Computed values

Calculations on C₅₆H₆₂Sn₂ (P1̄, triclinic) with DD-r²SCANH yield a computed band gap of 2.63 eV. With DFT-PBEsol, we obtain for NaLaSn₂O₆ (sodium lanthanum tin oxide) (P4/mmm, tetragonal) a computed band gap of 1.61 eV. Calculations on LaZn₂GaAl intermetallic (Imm2, orthorhombic) ((001)-plane biaxial strain: +1%) with AM05 yield a computed band gap of 0.00 eV. With HSE06+D3(BJ), we obtain for PbH3BrClF (Pnma) a computed band gap of 3.99 eV. Calculations on KTlZn₂P₂ (potassium thallium zinc phosphide) (P3̄m1, trigonal) with DFT-r2SCAN yield a computed band gap of 0.73 eV. With DFT-r2SCAN, we obtain for NaHTe (P2₁/m, monoclinic) a computed band gap of 2.50 eV. With rev-vdW-DF2, we obtain for Bi₄Pb₄Se₅Te₅ (Pm, monoclinic) a computed band gap of 0.51 eV. Calculations on CH₄ (methane) (I4̄3m, cubic) (P = 1.5 GPa) with r²SCANh yield a computed band gap of 9.57 eV. Calculations on Mg₄P₂ClI (R3̄m, rhombohedral) with DFT-HSE06 yield a computed band gap of 1.80 eV. Calculations on VNbO₄ (vanadium niobium oxide) (Cmmm, orthorhombic) with DFT-r2SCAN yield a computed band gap of 0.00 eV. With DFT (LDA), we obtain for TaNbPt intermetallic (Fmmm, orthorhombic) (constrained to the TaNbNi lattice) a computed band gap of 0.00 eV. Calculations on PbAg₂AlSe₄ (lead silver aluminum selenide) (I222, orthorhombic) with DFT-HSE06 yield a computed band gap of 0.00 eV. With DFT-HSE06, we obtain for SrPd₄O₈ (strontium palladium oxide) (R3̄m, rhombohedral) a computed band gap of 0.00 eV. Calculations on MgBi2O6 (P-421m) with HSE12 yield a computed band gap of 0.25 eV. When MgBi2O6 (P42/mnm) is measured, the optical gap is 1.61 eV (diffuse reflectance). Calculations on W₂Si (tungsten silicide) (P3̄1m, trigonal) with DFT (LDA) yield a computed band gap of 0.00 eV. With DFT-r2SCAN, we obtain for Hf₄Zn₂Cd₅ intermetallic (P2/m, monoclinic) a computed band gap of 0.00 eV.